{"formula": "rhombohedral rubidium zinc phosphide (RbZn4P3)", "sg": "R-3m, no. 166", "case": "neutral V_Zn center (4-fold site), 32-atom cell, from the pure elements", "xc": "r2SCAN+D3(BJ)", "remark": "doubtful: it includes the strain energy of another functional's geometry", "E_form [eV]": 1.34}
{"formula": "Cd5Zn2S6Se", "sg": "R3m", "case": "neutral S vacancy (site 3 of 6), 42-atom cell, from the pure elements", "xc": "DFT-r2SCAN", "E_form [eV]": 2.95}
{"formula": "rhombohedral Ta2W3 intermetallic", "sg": "R-3m, no. 166", "case": "neutral V_W center (next to 6 Ta and 2 W), 35-atom cell, Ta-rich", "xc": "PET-OMat-S (machine-learned potential)", "E_form [eV]": 3.28}
{"formula": "In3GaAl2P6", "sg": "Pm", "case": "neutral Al vacancy (site 2 of 2), 24-atom cell, from the pure elements", "xc": "DFT-PBEsol", "remark": "doubtful", "E_form [eV]": 4.70}